Compound; System; Functional; Remark; Zn 2p3/2 BE shift from the substrate signal [eV]
hydroxylated (0001) slab of wurtzite ZnO (bridging OH: 5.6 nm⁻²); "surface Zn atom (bonded to 4 O; 1.3 Å below the adsorbate-free surface's top heavy atom) beside adsorbed atomic O, surface concentration Γ = 0.92 nm⁻²"; HSE06 ΔSCF on r2SCAN+rVV10 geometries; "the slab has an unscreened polarization field; the slab's own field lowers the top's lines by roughly 0.2 eV against the substrate's; a bond of the surface opens"; 0.82